DFT results

MVS gives CN2OS2 (space group P212121) (at 2 GPa) a theoretical bandgap energy of 2.45 eV.

HSE06 predicts that Ga2 Mg1 Se3 Te1 (space group P1, #1) (+0.75% uniaxial deformation along [010]) has a theoretical bandgap energy of 2.57 eV.